Simulation summary

Pd on C's site in C [Fd-3m] (charge 0, spin 1, about C3v symmetry, nucleus: C with 4 C at 1.52 to 1.55 Å, 3.93 Å from the atom with the most spin, mean of 6 alike) was studied in HSE06 hybrid DFT, where its A_iso(¹³C) equals 18.0 MHz, its dipolar ¹³C hyperfine coupling constant T (A∥ = a_iso + 2T) equals 1.91 MHz, its net spin within the atom's Voronoi cell equals 0.031 electrons, its s-orbital spin population in the atom's PAW sphere equals 0.005 electrons and its l = 1 component of the spin population in the atom's PAW sphere equals 0.018 electrons.

Within r²SCAN on HSE06 geometries, C on Si's site next to Mg on Si's site in 4H-SiC [P63mc] (4H polytype, charge 0, spin 1, on the hexagonal site of Si and the quasi-cubic site of Si, about C1 symmetry, nucleus: C with 3 Si at 1.85 to 1.86 Å, with the most spin) (remark: the ground state is unsure; in a test radical the isotropic part was over 25% off the all-electron value) is found to have an A_iso(¹³C) of 73.9 MHz and a dipolar ¹³C hyperfine coupling constant T (A∥ = a_iso + 2T) of 30.5 MHz.